Simulation summary

Cr(CO)₆ adsorbed at the fluorinated (0001) face of α-Al₂O₃, 15.3 bridging F per square nanometre, adsorbed without dissociation, 0.73/nm²
functional: ωB97M-V//r2SCAN+rVV10
remark: not checked against measurements
adsorption energy (negative if bound): -0.39 eV

clean TiN(100) surface, Mo(C6H6)2 adsorbed on a full inhibitor layer of aniline (bound by aniline → C6H6N* + ½ H2; 4.5 per nm²), less one molecule per cell,, A = 1.78 nm², P = 10 Pa
functional: transition-state theory on rev-vdW-DF2//r2SCAN+rVV10
remark: not checked against measurements; a structure isn't fully relaxed; with estimated vibrations
log10 of the equilibrium site occupancy (fraction of sites) by the intact molecule at 250 °C, neglecting reactions: -7.4

one adsorbed Sb atom on an Co(0001) substrate
functional: transition-state theory on r2SCAN+rVV10 with RPBE's prefactor
remark: this method missed its lab check on barriers; the program warned about an electronic state; only a scale, as the barrier is under 3 kT
single-path hopping rate in the most favourable direction at 25 °C: 9.7e+10 s⁻¹
single-path hopping rate in the most favourable direction at 100 °C: 1.6e+11 s⁻¹
single-path hopping rate in the most favourable direction at 250 °C: 2.8e+11 s⁻¹
single-path hopping rate in the most favourable direction at 400 °C: 3.8e+11 s⁻¹

α-cristobalite SiO₂(101) surface with 4.9 Si-CH₃ groups per nm², C atom (in C4F6; bonded to 2 F and C) of reacted hexafluorobutadiene (turned into C5H3F6 (with CH3 from the slab, on Si)), adsorbate coverage of 0.61 per nm²
functional: r2SCAN+rVV10
remark: other products may be lower
smallest bond length d(C–F): 1.31 angstrom
longest C–F bond length: 1.32 angstrom
C–C bond length: 1.33 angstrom
height above the topmost non-hydrogen atom of the adsorbate-free surface: 0.9 angstrom

Al in place of Ti at the 180° domain wall on (100) in tetragonal PbTiO3, with a and b clamped to SrTiO3, charge -1, defect at (0.5, 0.5, 0.5) of the non-polar parent's cell, one defect per 65 Å² of wall, wall moving held flat
functional: LDA on r2SCAN+rVV10 geometries
remark: not checked against measurements; uncorrected for its images' field, which can attract the wall; may not be converged with the cell's length
ΔE‡ of the domain-wall step through the defect, easier direction: 0.253 eV
domain-wall step barrier through the defect, harder direction: 0.253 eV
overall energy barrier for the domain wall to pass the defect, easier direction: 0.484 eV
overall barrier to wall passage through the defect, higher-barrier direction: 0.486 eV

amorphous HfO2 with 6.7 OH per nm², reaction O-H* + Si(nPr)(OMe)3 → O-Si(nPr)(OMe)2* + MeOH (Si(nPr)(OMe)3 = trimethoxy(propyl)silane), 1.19 nm² cell, gas at 10 Pa
functional: transition-state theory on ωB97M-V//r2SCAN+rVV10
remark: r2SCAN+rVV10 missed its lab check on sticking probabilities; one patch of a glass that a learned potential made
Arrhenius activation energy Ea with the adsorbed state as initial state, T = 250 °C: 0.88 eV
decadic logarithm of the rate coefficient in s⁻¹ for reaction out of the adsorbed state at 250 °C: 2.4
log10 of the reaction probability per surface collision at 250 °C: -3.3

quartz-type GeO₂, missing Ge atom (v_{Ge}), q = -1, S = 1/2, approximately C1 symmetry
functional: DD-PBE0 on HSE06 geometries
remark: this charge is never the stable one
total net spin on germanium atoms: -0.01 electrons
total net spin on oxygen atoms: 1.01 electrons

Ru (0001), bare, reaction HfCl4 → HfCl3* + Cl* at a full inhibitor layer of diethyl sulfide (bound by Et2S → C2H5S* + C2H5*; 2.5 per nm²), A = 1.57 nm², P = 10 Pa
functional: transition-state theory on r2SCAN+rVV10
remark: not checked against measurements; the inhibitors move aside, over an unknown barrier; the product can fall back, so it assumes a further step that takes 1 s; with estimated vibrations
log10 of the net turnover frequency in s⁻¹ at 150 °C, neglecting competing reactions: -9.7
log10 of the net turnover frequency in s⁻¹ at 250 °C, neglecting competing reactions: -7.7
log10 of the net turnover frequency in s⁻¹ at 350 °C, neglecting competing reactions: -6.8

clean Si(100)-p(2×2) surface with asymmetric dimers, C atom (bonded to 3 H and Al) of intact adsorbed AlMeCl2, adsorbate coverage of 0.85 per nm²
functional: HSE06 ΔSCF on r2SCAN+rVV10 geometries
remark: not checked against measurements; at best metastable, as a reacted form is lower
core-level C 1s binding-energy shift (relative to C bonded to 3 H and Al in gaseous AlMeCl2): -1.33 eV

a-InGaZnO₄ at a low density of 5.53 g/cm³, O atom (bonded to 2 In, 1 Ga and 1 Zn; 3.31 Å from the defect) at an O vacancy (charge +2; the missing O was bonded to 1 In, 1 Ga and 2 Zn; nearest metals Ga at 2.4 Å, In at 2.5 Å, Zn at 2.5 Å, Zn at 2.8 Å and Ga at 3.2 Å)
functional: DFT (r2SCAN)
remark: such values missed their lab check; a learned potential made the glass
C_Q (e²qQ/h) of ¹⁷O: 2.87 MHz
quadrupole asymmetry parameter η: 0.76

Li-rich antiphase boundary on (1 0 0) with displacement vector 1/2[1 -1 0] in L12 Al3Li
functional: LAK + Landauer transport
remark: the same calculation in r2SCAN missed its lab check on pure metals' clean boundaries
area-normalized resistance: 0.476 fΩ m²
mean electron reflectance: 29.9 %
G/A (Landauer): 0.6289 ×10¹⁵ S/m²

m-O₂Zr, substitutional Ge impurity at the Zr site (Ge_{Zr}), total magnetization (μB): 1 for q = +1, 0 for q = 0
functional: r2SCAN + one-dimensional multiphonon theory with HSE06 coupling
remark: the host also self-traps holes; from an extrapolated curve; such values missed their lab check badly, and real capture can be far faster
direct non-radiative multiphonon capture cross-section for holes at room temperature, defect initially in charge state 0: 2.3e-18 cm²

W_Ga with added H near the a-Al₂O₃/a-InGa₃Zn₂O₈ interface, 0.6 Å from interface 1 on the amorphous InGa₃Zn₂O₈ side
functional: hybrid DFT (HSE06)
remark: one site in one model
spin-only total magnetic moment of the supercell, charge state +2: 0.00 μ_B

the gas-phase dissociative ionization e⁻ + W(C6H6) → W⁺ + C6H6 + 2 e⁻
functional: r2SCAN-D4//ωB97X-D3(BJ)
remark: not checked against measurements; a ground state's spin is unsure
thermochemical threshold at 0 K: 9.70 eV

the reaction Ir(cyclo[CCHCHCHCH])(cod)* → Ir(cod)* + cyclo[CCHCHCHCH]* on Ir(211), cod: 1,5-cyclooctadiene
functional: harmonic transition-state theory on r2SCAN+rVV10//rev-vdW-DF2
remark: the same calculation in rev-vdW-DF2 missed its lab check on barriers; no saddle, and the path may rise further
log10 kf(200 °C) in s⁻¹: 7.7
log10 kf(300 °C) in s⁻¹: 8.6
log10 kf(400 °C) in s⁻¹: 9.2
lg(k_rev/s⁻¹) at 300 °C, site-normalised, unit coverages: 3.7

Si-terminated IrSi(011) with one Ir atom 0.6 Å below the surface replaced by Ta, lattice constants ordered b < a < c
functional: RPBE on rescaled rev-vdW-DF2 geometries
remark: the same calculation in rev-vdW-DF2 missed its lab check on pure metals
substitution energy E_sub (Ta on the Ir site, elemental solid reference states): 1.40 eV
ΔE_seg (this site minus the equivalent site at 3.5 Å depth): 0.64 eV